Computed values

fluorinated (-111) surface of monoclinic HfO2 with 18.3 F atoms per nm², O atom (bonded to C, and to Hf of the surface) of intact adsorbed EtCOOH, surface coverage 0.76 nm⁻² | HSE06 ΔSCF on r²SCAN+rVV10 geometries (remark: its lab check passed, but had no case like this; the surface is metastable, as it has a lower form; a bond of the surface opens) | O 1s binding energy (referenced to the vacuum level of the adsorbate-free surface, calibrated to one measured line): 539.25 eV | oxygen 1s core-electron binding energy shift (ΔCEBE) from the same level in the substrate: 1.30 eV
AlN(0001) with 0.75 ML OH and 0.25 ML H2O together capping every top Al atom, surface O atom (bonded to H and Al; accepting an H bond from O; level with the adsorbate-free surface's top heavy atom) beside reacted acetic acid (split into C2H3O2 (on Al) and H (on O)), surface coverage 1.00 nm⁻² | r²SCAN ΔSCF on r²SCAN+rVV10 geometries (remark: its lab check passed, but had no case like this; the slab has an unscreened polarization field; the surface is metastable, as it has a lower form; the slab's own field lowers the top's lines by roughly 0.55 eV against the substrate's; other products may be lower) | O 1s binding energy (referenced to the vacuum level of the adsorbate-free surface, calibrated to one measured line): 536.19 eV
adsorbate-free hexagonal La2O3(0001), O atom (in C5H7O2; bonded to C, and to 3 La of the surface) of reacted acetylacetone (enol) (split into C5H7O2 (on La) and H (on O)), surface coverage 0.83 nm⁻² | PBEsol ΔSCF on r²SCAN+rVV10 geometries (remark: its lab check passed, but had no case like this; other products may be lower; a little less sure, as it converged slowly) | O 1s binding energy (referenced to the vacuum level of the adsorbate-free surface, calibrated to one measured line): 536.20 eV
Ir(111)-(2×2) with 0.25 ML of O in fcc sites, O atom (bonded to C; O-C 1.14 Å; one of 4 alike) of intact adsorbed dicobalt hexacarbonyl tert-butylacetylene, surface coverage 0.98 nm⁻² | r²SCAN ΔSCF on r²SCAN+rVV10 geometries (remark: its lab check passed, but had no case like this; at best metastable, as a reacted form is lower; a charge-transfer final state, so the main line may lie higher) | O 1s binding energy (referenced to the Fermi level, calibrated to one measured line): 532.90 eV
hydroxylated wurtzite ZnO(0001), with 5.6 bridging OH per nm², surface O atom (bonded to H and Zn, and to In of the adsorbate; 0.6 Å above the adsorbate-free surface's top heavy atom) beside the adsorbed product of the step O-In(NMe2)2* + H2O → O-In(NMe2)(OH)* + HNMe2 (earlier: In(NMe2)3 monomer binds at O-H and loses NMe2 as HNMe2), coverage 0.92 per nm² | PBEsol ΔSCF on r²SCAN+rVV10 geometries (remark: its lab check passed, but had no case like this; the slab has an unscreened polarization field; the slab's own field lowers the top's lines by roughly 0.2 eV against the substrate's; the product may have lower forms) | O 1s binding energy (referenced to the vacuum level of the adsorbate-free surface, calibrated to one measured line): 534.91 eV | oxygen 1s core-electron binding energy shift (ΔCEBE) from the same level in the substrate: 1.39 eV
(101)-oriented α-cristobalite SiO2 with a single-silanol surface concentration of 4.9 × 10¹⁴ cm⁻², surface O atom (bonded to H and Si, and to W of the adsorbate; donating an H bond to O; 0.2 Å below the adsorbate-free surface's top heavy atom) beside intact adsorbed WO2Cl2, surface coverage 0.61 nm⁻² | HSE06 ΔSCF on r²SCAN+rVV10 geometries (remark: its lab check passed, but had no case like this) | O 1s binding energy (referenced to the vacuum level of the adsorbate-free surface, calibrated to one measured line): 538.98 eV | oxygen 1s core-electron binding energy shift (ΔCEBE) from the same level in the substrate: 1.03 eV
Cl-terminated Si0.5Ge0.5(100)-(2×1) (one Cl per dimer atom), O atom (bonded to 2 Si of the surface; O-surface Si 1.62 to 1.63 Å) of reacted O3 (split into 2 × O (on Si) and O (on Ge and Si)), surface coverage 0.82 nm⁻² | HSE06 ΔSCF on r²SCAN+rVV10 geometries (remark: one random arrangement of the alloy; other products may be lower) | O 1s binding energy (referenced to the vacuum level of the adsorbate-free surface, calibrated to one measured line): 537.07 eV
surface-hydroxylated m-ZrO2(-111) (4.5 OH_br/nm²), O atom (bonded to 2 H, and to Zr of the surface; donating an H bond to O) of intact adsorbed H2O, surface coverage 0.75 nm⁻² | HSE06 ΔSCF on r²SCAN+rVV10 geometries (remark: its lab check passed, but had no case like this; a bond of the surface opens) | O 1s binding energy (referenced to the vacuum level of the adsorbate-free surface, calibrated to one measured line): 537.60 eV | oxygen 1s core-electron binding energy shift (ΔCEBE) from the same level in the substrate: 2.97 eV
amorphous Ta2O5 with 4.7 OH per nm², O atom (in C2H6AlO; bonded to H and Al) of the adsorbed product of the step O-AlEt2* + H2O → O-AlEt(OH)* + C2H6 (earlier: AlEt3 monomer binds at O-H and loses Et as C2H6), coverage 0.79 per nm² | HSE06 ΔSCF on r²SCAN+rVV10 geometries (remark: its lab check passed, but had no case like this; one small patch, and a learned potential made the glass; the surface is metastable, as it has a lower form; the product may have lower forms) | O 1s binding energy (referenced to the vacuum level of the adsorbate-free surface, calibrated to one measured line): 535.09 eV | oxygen 1s core-electron binding energy shift (ΔCEBE) from the same level in the substrate: -0.22 eV
bare Cu2O(111) surface, O atom (in C11H19O2; bonded to C, and to Cu of the surface; one of 2 alike) of reacted 2,2,6,6-tetramethyl-3,5-heptanedione (enol) (split into C11H19O2 (on Cu) and H (on O)), surface coverage 0.81 nm⁻² | r²SCAN ΔSCF on r²SCAN+rVV10 geometries (remark: its lab check passed, but had no case like this; another termination may be more stable; the surface is metastable, as it has a lower form; includes a rearrangement of the slab; other products may be lower; less sure, as electrons probably drifted into a level that the hole pulls down) | O 1s binding energy (referenced to the vacuum level of the adsorbate-free surface, calibrated to one measured line): 536.81 eV | oxygen 1s core-electron binding energy shift (ΔCEBE) from the same level in the substrate: 1.08 eV | final-state (screening) contribution to the O 1s binding energy shift from the substrate line: 1.04 eV
uncovered (110) face of tungsten, O atom (in C4O4W; bonded to C, and to W of the surface) of the adsorbed product of the step W(CO)5* → W(CO)4* + CO* (earlier: W(CO)6 dissociates at its bond to CO), surface coverage 0.88 nm⁻² | r²SCAN ΔSCF on r²SCAN+rVV10 geometries (remark: its lab check passed, but had no case like this; the product may have lower forms) | O 1s binding energy (referenced to the Fermi level, calibrated to one measured line): 530.70 eV
p(2×2) asymmetric-dimer reconstruction of clean Ge(100), O atom (in CH3O; bonded to C, and to Ge of the surface) of the adsorbed product of the step MeOH → OMe* + H* (MeOH dissociates at a bond to H), surface coverage 0.78 nm⁻² | PBEsol ΔSCF on r²SCAN+rVV10 geometries (remark: the product may have lower forms) | O 1s binding energy (referenced to the vacuum level of the adsorbate-free surface, calibrated to one measured line): 535.87 eV